lanthanum indium copper oxide (La₃InCu₄O₈) in R3̄m by vdW-DF (remark: doubtful: it includes the strain energy of another functional's geometry) => energy of mixing from LaCuO2 and InCuO2 in the R-3m structure 46.81 meV/atom